DFT results

LAK on r²SCAN geometries predicts that a Zn atom (bonded to 5 O at 1.99 to 2.20 Å) in amorphous InGaZnO4 (defect-free, quenched sample 6) (remark: such values missed their lab check; a learned potential made the glass) has a ⁶⁷Zn quadrupole coupling constant (C_Q) of 13.4 MHz.